Computed values

Compound, Space group, System, Functional, Remark, Result
KScTeSe, No. 160, at 600 K, r2SCAN+rVV10, -, lattice thermal conductivity along the a axis 2.1 W/(m·K); b-direction phonon thermal conductivity kph 2.1 W/(m·K); lattice part of the thermal conductivity along c 1.3 W/(m·K)
NpBr₃, No. 176, -, r2SCAN+rVV10 and HSE06, -, ε(0) 9.7
BaFeAsO, No. 129, -, r2SCAN meta-GGA, has imaginary modes; without LO-TO splitting, ω_max(Γ) 406 1/cm
Ca2NH, Fd-3m, holes, r2SCAN + SOC, "The holes are so heavy that they may hop rather than move in bands, which the calculation assumes", Seebeck coefficient at 600 K and a carrier concentration of 1e+18 cm⁻³ 850 uV/K; Seebeck coefficient at 600 K and a carrier concentration of 1e+19 cm⁻³ 652 uV/K; Seebeck coefficient at 600 K and a carrier concentration of 1e+20 cm⁻³ 454 uV/K; Seebeck coefficient at 600 K and a carrier concentration of 1e+21 cm⁻³ 259 uV/K
SrPO₃F, No. 14, hole transport, HSE06 + SOC, "The holes are so heavy that they may hop rather than move in bands, which the calculation assumes", Seebeck coefficient at 300 K and a carrier concentration of 1e+18 cm⁻³ 765 uV/K; Seebeck coefficient at 300 K and a carrier concentration of 1e+19 cm⁻³ 567 uV/K; Seebeck coefficient at 300 K and a carrier concentration of 1e+20 cm⁻³ 369 uV/K; Seebeck coefficient at 300 K and a carrier concentration of 1e+21 cm⁻³ 175 uV/K
Sr₂CaMgSe₄, No. 10, at 300 K, r2SCAN+rVV10, -, phonon frequency at which cumulative κ_lat reaches 50% of the total 52 1/cm; phonon frequency at which cumulative κ_lat reaches 90% of the total 127 1/cm
Ge₂OF₄, No. 9, -, r2SCAN and r2SCAN+rVV10, -, high-frequency dielectric constant ε∞ 2.40; ε0 − ε∞ 3.78; index of refraction (n) 1.55; refractive index anisotropy (Δn) 0.043; sub-bandgap reflectance 0.046; optical polarizability 8.67 Å³ per formula unit
Hg2CdTe2S, Cmc21, -, r2SCAN+rVV10, -, E above hull 56 meV atom⁻¹; atomisation energy per atom 2.13 eV per atom; D_calc 7.10 g cm⁻³; formation energy E_f calculated with spin–orbit coupling (SOC) -0.321 eV per atom